- FeTiO3 [R3c]: r2SCAN+rVV10 calculated least direct gap 0.72 eV
- V<sub>2</sub>SCl<sub>3</sub> [C2/c]: r2SCAN+U+rVV10 largest atomic moment 2.21 μB, magnetisation 0.00 T, lead of parallel spins over the best other order -4 meV per magnetic atom